Calculated properties

Compound	Symmetry	Method	Calculated lowest direct bandgap [eV]
TiNF	I41md	DFT-HSE06	3.31